| Compound | Space group | System | Theory | Remark | Lowest q = 0 optical phonon frequency ν_opt (minus sign if imaginary) [cm^-1] |
|---|---|---|---|---|---|
| silver copper germanide (AgCu2Ge) | Pm | - | SevenNet-l3i5 (machine-learned potential) | - | 54.79 |
| thallium niobium carbide (TlNbC2) | P63mc | - | DFT-PBE | - | 31.86 |
| CrIr3 | Pm-3m | - | DFT (r2SCAN) | - | 126.3 |
| Co1 Na5 O2 S1 | P4/mmm | -1.5% equibiaxial strain in (001) | MACE-MPA-0 (machine-learned potential) | - | 78.71 |
| niobium sulfide (Nb2S5) | C2/m | - | DFT-PBE | - | -110.8 |
| rutile TiO2 | P42/mnm | +0.5% biaxial strain in the (001) plane | DFT-PBEsol | doubtful | 49.03 |
| GeZnO2 | P3m1 | - | DFT-PBE | - | 47.27 |
| delafossite CuInO2 | R-3m | -2% equibiaxial strain in (0001) | PET-OMat-S (machine-learned potential) | - | 119.7 |
| Mn2ZnTe3 | P-3m1 | - | MACE-MPA-0 (machine-learned potential) | - | 43.00 |
| SrCaHf2O6 | I-42m | - | DFT-PBE | - | -130.3 |
| 1T-PtSe2 | - | -2% equibiaxial strain in (0001) | PBE+D3(BJ) | - | 165.1 |
| InGaN2 | P-4m2 | - | DFT-PBE | - | 144.2 |
| Ruddlesden-Popper Ba2PbO4 | I4/mmm | +1.8% [001]/[110] shear strain | PET-OMAD-S (machine-learned potential) | - | 60.24 |
| rock-salt TiN | - | -2% axial strain in the [001] direction | MEAM (force field) | - | 523.7 |
| cubic CaAuBi | - | - | DFT (r2SCAN) | - | 83.89 |
| PbCuOS | Pmmm | - | SevenNet-0 (machine-learned potential) | - | -160.1 |
| Sc4AlN5 | I4/mmm | at 7.5 GPa | DFT-PBE | - | 84.37 |
| NbVW2 | P2/m | - | SevenNet-l3i5 (machine-learned potential) | - | 94.27 |
| Mo2 S7 Se1 W2 | Pm | - | GFN1-xTB (tight binding) | - | 22.75 |
| Cu2O | Pn-3m | +4.5% uniaxial strain along [110] | PBE+D4 | - | 64.57 |
| Mo1 S1 Se1 | - | 2D sheet, +3% equibiaxial in-plane strain | GFN1-xTB (tight binding) | - | 96.22 |
| yttrium scandium nitride (Y3Sc2N5) | R-3m | - | DFT-PBEsol | - | 97.04 |
| GaAlNP | P3m1 | - | DFT-PBE | - | 112.6 |
| SnSi5C6 | C2 | - | SevenNet-0 (machine-learned potential) | - | 178.8 |